DFT results

With revPBE, we obtain for ordered GeS₀.₅Se₀.₅ in R3̄m an incompressibility of 61 GPa.

Calculations on ScGaSi₂O₇ in C2 with MACE-MPA-0 (machine-learned potential) yield an incompressibility of 152 GPa.

With PET-OMat-S (machine-learned potential), we obtain for Cr₄GaSiC₂ in P6̄m2 an incompressibility of 183 GPa.

Calculations on ordered Sn₀.₆₂₅Si₀.₃₇₅ in P4̄3m with PET-OMat-S (machine-learned potential) yield an incompressibility of 46 GPa.

Calculations on fcc Ir in Fm-3m with SCAN yield an incompressibility of 408 GPa. When it is measured, the bulk modulus is 355 GPa (fcc).

Calculations on fcc Ru with RPBE yield an incompressibility of 291 GPa. When Ru (P63/mmc) is measured, the bulk modulus is 320.8 GPa (298 K, isothermal).

With MACE-MPA-0 (machine-learned potential), we obtain for Pt₄Ni₄Ge₃V₅ in Pm an incompressibility of 165 GPa.

With GGA-PBEsol, we obtain for L12 AuAg3 in Pm-3m an incompressibility of 133 GPa.